ensemble Monte Carlo (on r2SCAN's valleys corrected by HSE06) gives orthorhombic Rb2PtTe2 in No. 71 (bands: hse06, direction: fastest, kelvin: 300, field: 100, length: 50) an average electron transit velocity for the first 50 nm traveled in a 100 kV/cm field of 0.53 10⁷ cm/s and a MC-simulated electron mobility μn along the applied field of 66 cm2/V·s.